compound; symmetry; case; functional; remark; result
monoclinic HfO2(-111) with hydroxyl coverages of 2.3 OH/nm² (terminal) and 2.3 OH/nm² (bridging); -; "reaction O-Hf(C5H5)(NMe2)2* + H2O → O-Hf(C5H5)(NMe2)(OH)* + HNMe2 (co-reactant's ligand exchange; following O-H* + HfCp(NMe2)3 → O-Hf(C5H5)(NMe2)2* + HNMe2; the grafted Hf is bonded to two O of the surface), surface supercell of 1.31 nm²"; rev-vdW-DF2//r2SCAN+rVV10; not checked against measurements; "reactant adsorption energy (negative if bound) -1.17 eV; E(separated products) − E(separated reactants) -1.07 eV; reaction energy excluding product desorption (separated reactants to adsorbed products) -0.03 eV"
a-InGaZnO (In:Ga:Zn = 10:1:1); -; "O atom (neighbours In at 2.08 Å (which has 5 O), In at 2.17 Å (5 O), In at 2.31 Å (6 O), In at 2.42 Å (6 O); 2.47 Å from the defect) at an O vacancy (charge +2; the missing O was bonded to 4 In; nearest metals In at 2.3 Å, In at 2.4 Å, In at 2.4 Å, In at 2.8 Å and In at 3.4 Å)"; r2SCAN meta-GGA; "not checked against measurements; a learned potential made the glass; without the cell's charged background, about 0.2 eV higher per unit of positive charge; with the core hole its sign may differ"; "initial-state ΔBE(O 1s) vs. the O mean in the defect-free film 0.19 eV; change in the atom's initial-state O 1s binding energy on introducing the defect 0.52 eV"
zincblende GaAs; F-43m, no. 216; H_i center; r2SCAN meta-GGA; -; "d_min(H–As), q = +1 1.54 Å; d_min(H–Ga), q = -1 1.66 Å"
amorphous SiO2 surface with an OH density of 4.1 nm⁻²; -; "reaction O-H* + O-Mg(C5H5)* → (O)2Mg* + CpH (later ligand exchange; following O-H* + MgCp2 → O-Mg(C5H5)* + CpH; the grafted Mg is bonded to one O and one OH of the surface), surface supercell of 1.45 nm²"; r2SCAN+rVV10; one patch of a glass that a learned potential made; "net Bader charge of the reacting O atom at the saddle point -1.56 e; net Bader charge of the reacting H atom at the saddle point 0.41 e; net Bader charge of the reacting Mg atom at the saddle point 1.75 e"
amorphous Si3N4 film surface with NH2 and NH site densities of 4.3 and 4.3 nm⁻², respectively; -; "reaction [C2H2N3]* + HfCp(NMe2)3 → NMe2* + [C2H2N3]Hf(C5H5)(NMe2)2 (HfCp(NMe2)3 = (cyclopentadienyl)tris(dimethylamido)hafnium) at a full inhibitor layer of 1,2,4-triazole (bound by triazole + NH2* → C2H2N3* + NH3; 3.4 per nm²), less one molecule per cell,, supercell area of 1.16 nm²"; rev-vdW-DF2//r2SCAN+rVV10; "not checked against measurements; a lower path may exist; its edge-sharing tetrahedra may be unusually reactive; one patch of a glass that a learned potential made; the slab has a lower form"; "TS energy relative to separated reactants 1.21 eV; activation barrier from the adsorbed state 2.27 eV"
wurtzite ZnO; P6_3mc, no. 186; Fe_Zn center, charge +1, spin 5/2, about C3v symmetry, nucleus: Fe with 4 O at 1.89 to 1.90 Å, part of the defect and with the most spin; r2SCAN on HSE06 geometries; "transition-metal guests' couplings missed their lab check; the orbital term is left out, and may be large"; "⁵⁷Fe isotropic HFC constant -14.5 MHz; b(⁵⁷Fe) in A∥ = a + 2b 0.03 MHz"
(010) surface of fluorinated β-Ga2O3, 11.6 F atoms/nm²; -; reaction Ga(CH3CN)2* + 3 F* → Ga vacancy + GaF3(CH3CN)2(g) at a top Ga atom (originally bonded to 3 F and 2 O), cell area 1.37 nm²; ωB97M-V//r2SCAN+rVV10; "not checked against measurements; a state may be metastable; the surface is metastable, as it has a lower form"; desorption energy of the etching product 5.07 eV
the reaction Ir(EtCp)(chd)(g) + 9/4 (CH3)3CNH2(g) → Ir(s) + 79/8 C2H4(g) + 9/4 HCN(g); -; chd: 1,3-cyclohexadiene; ωB97M-V with measured sublimation enthalpies; this method missed its lab check; enthalpy of reaction at 298 K 9.65 eV
gas-phase dissociative ionization e⁻ + SnMe(NH2)3 → SnMe(NH2)2⁺ + NH2 + 2 e⁻; -; -; PBE0-D3(BJ)//ωB97X-D3(BJ); not checked against measurements; minimum energy thermochemically required for the reaction at 0 K 9.33 eV
H interstitial in low-density amorphous InGaZnO4 (5.53 g/cm³); -; model 6 (168 atoms/cell), Fermi level at E_C, reservoir ½H2; HSE06 (relaxed in HSE06); "a learned potential made the glass; not checked against measurements"; "lowest defect formation energy over all sites, charge state +1 -0.80 eV; defect formation energy at the lowest-energy site (q = -1, only the hydride counted for q = -1) 0.51 eV"
bare InAs(110) surface; -; reaction Al (adatom) + In (top layer) → Al (top layer) + In (adatom) (an adatom's exchange into the top layer), surface supercell of 1.57 nm²; RPBE//r2SCAN+rVV10; "not checked against measurements; its electronic state is in doubt"; net energy change on reaction, ΔE -0.91 eV
Si0.5Ge0.5(100)-(2×1) with the dangling bond of every dimer atom saturated by one H; -; "C atom (in CH3; bonded to 3 H, and to Si of the surface) of reacted CH2 (turned into CH3 (with H from the slab, on Si)), adsorbate coverage of 0.82 per nm²"; r2SCAN on r2SCAN+rVV10 geometries; "one random arrangement of the alloy; other products may be lower"; "Bader effective charge of carbon in the ground state -0.70 e; Bader charge on C in the core-hole state, including the charge of the hole -1.41 e; change in adsorbate Bader electron population from the ground state to the core-hole state (overestimates electron transfer) 0.29"
aqueous equilibrium [B(OH)4]⁻ + C3H4O4 ⇌ [B(C3H2O4)(OH)2]⁻ + 2 H2O; -; ligand, in any protonation state: malonate; PBE0-D3(BJ)/SMD//B3LYP-D4 with 12 explicit outer waters; not checked against measurements, and ωB97M-V/SMD's mean absolute error on binding constants is 1.8 log units; log_10 K (25 °C) 7.2
wurtzite AlN with 2.08% Mg on the cation sublattice and 2.08% O on the anion sublattice; -; zero pressure, single Al47MgN47O SQS realization, lowest switching path found with all atoms free to move independently, 48 f.u.; DFT-LDA; not checked against measurements; ΔE_sw (switching barrier) 90.1 meV per formula unit
Er-substituted anatase TiO2 with 2 Er on the Ti sublattice and 1 vacancy on the O sublattice per 8 f.u.; -; lowest-energy config. found, stress = 0, SG P1, ideal anatase axes, a ≤ b, single domain, const. strain, T = 0 K; DFT (PBEsol); "the same calculation in r2SCAN+rVV10 missed its lab check; the anatase cell is probably only metastable; the anatase cell is partly reconstructed"; "mean static relative permittivity 21.5; static dielectric constant along a 17.7; static dielectric constant along b 25.7; static permittivity parallel to the c axis 21.0"
free pair of neutral rhodium and mercury atoms; -; different orbitals for different spins, lowest state found; scalar-relativistic CCSD(T); unlike r2SCAN's; "difference between the numbers of majority- and minority-spin electrons at 1.2 Å 5; difference between the numbers of majority- and minority-spin electrons at 2.6 Å 1"
gas-phase dissociative electron attachment e⁻ + BEtCl2 → BEtCl + Cl⁻; -; -; B2GP-PLYP-D3(BJ)//ωB97X-D3(BJ); not checked against measurements; minimum energy thermochemically required for the reaction at 0 K 1.64 eV
α-Al2O3; R-3c, no. 167; (C_Al + H_i) complex, charge +1, spin 1/2, about C1 symmetry, nucleus: O with 1 C at 1.38 Å and 3 Al at 1.97 to 2.17 Å, 1.38 Å from the atom with the most spin; DD-PBE0 on HSE06 geometries; this charge is never the stable one; "a_iso(¹⁷O) -16.1 MHz; oxygen-17 anisotropic hyperfine constant b, defined by A∥ = a + 2b -14.4 MHz; quadrupolar coupling constant χ of oxygen-17 -9.16 MHz; spin density integrated over the atom's Voronoi cell 0.069 electrons"
the reaction CH2NCCH* + O* → CHCNCH* + OH* on Ru(10-11); -; -; harmonic transition-state theory on optB88-vdW//rev-vdW-DF2; the same calculation in rev-vdW-DF2 missed its lab check on barriers; "common logarithm of the rate constant of the forward reaction in s⁻¹ per site, at 200 °C and unit coverages -5.6; common logarithm of the rate constant of the forward reaction in s⁻¹ per site, at 300 °C and unit coverages -2.2; common logarithm of the rate constant of the forward reaction in s⁻¹ per site, at 400 °C and unit coverages 0.2; log10 of the reverse rate constant in s⁻¹ at 300 °C, per site at unit coverages 3.1"
C at the coherent interface of Ir(111) with Ru(0001); -; one solute atom per 0.77 nm², matched at 1:1 surface cells, rotated by 0°, Ru strained by 0.5% and 0.5%; RPBE; "not checked against measurements; an idealized interface, with no sites tried inside the Ru"; minimum segregation energy over all sites, relative to an interstitial site in bulk Ir (negative if bound) -0.44 eV
F in-diffusion at Si-terminated CoSi2(111); -; weakest-bound atom of a 4.0 atoms/nm² F adlayer (2 per supercell), from its preferred adsorption site to its preferred subsurface site in the top 2.58 Å, others still adsorbed; RPBE + harmonic transition-state theory on rescaled rev-vdW-DF2 geometries and vibrations; "not checked against measurements; the thin clean slab is slightly more stable with its upper planes slid"; "rate constant at 200 °C expressed as log₁₀(k/s⁻¹) -37.4; rate constant at 300 °C expressed as log₁₀(k/s⁻¹) -28.8; rate constant at 400 °C expressed as log₁₀(k/s⁻¹) -22.7"
the reaction AlH(CH3)2* → Al(CH3)2* + H* on Al-terminated Al3Ti(110); -; -; RPBE//rev-vdW-DF2; this method puts whole depositions too far uphill; reaction energy for separately adsorbed reactants and products 0.05 eV
interstitial O in amorphous Ga-Zn-O with an Ga/Zn atomic ratio of 5/1; -; at a site where it rests at charge 0 as a peroxide ion, with O bonded to Ga at 1.82 Å, and O bonded to Zn at 1.92 Å, Ga at 1.92 Å; r2SCAN meta-GGA; "a learned potential made the glass; not checked against measurements, and a related check on crystals missed; the RPA puts such levels lower in energy; one site in one model"; (2-/0) level's depth below the conduction band minimum 1.55 eV
SiFI2* → SiFI* + I* on Co/Si-terminated CoSi(100); -; -; rev-vdW-DF2; not checked against measurements; reaction energy for separately adsorbed reactants and products 0.05 eV